Simulation summary

Σ7 (21-30)[0001] symmetric tilt grain boundary in hcp Os / PBEsol (remark: the same calculation in r2SCAN missed its lab check) / grain boundary energy 2.471 J/m²
H-terminated Si(001)-(2×1) except at the reaction site, reaction B2H6(g) → BH3* + BH3(g) (dissociative adsorption; one BH3 stays on the Si atom) at the two atoms of one dimer (bare Si and bare Ge), surface cell area 2.36 nm² / r2SCAN+rVV10 / length of the new B-Si bond in the product 2.12 Å
amorphous Si3N4 surface with 4.3 NH2 and 4.3 NH groups per nm², surface N atom (bonded to 3 Si, and to W of the adsorbate; 1.5 Å below the adsorbate-free surface's top heavy atom) beside intact adsorbed WF6, surface coverage 0.86 nm⁻² / PBEsol ΔSCF on r2SCAN+rVV10 geometries (remark: its lab check passed, but had no case like this; one small patch, and a learned potential made the glass; the surface is metastable, as it has a lower form; partly dissociated, with a bond stretched by over 18%) / core-level N 1s binding energy (from the vacuum level of the adsorbate-free surface, calibrated to one measured line) 402.32 eV / core-level N 1s binding-energy shift (relative to the substrate's own line) 1.15 eV
a-In-Ga-O (cation ratio In:Ga = 3:1), O atom (bonded to 2 In and 1 Ga; 2.93 Å from the defect) at interstitial H (charge +1; as a hydroxyl; nearest metals Ga at 2.5 Å, In at 2.7 Å, Ga at 2.9 Å, Ga at 3.2 Å and In at 3.2 Å) / HSE06 on r2SCAN geometries (remark: such values missed their lab check; a learned potential made the glass) / quadrupole coupling C_Q of ¹⁷O 5.44 MHz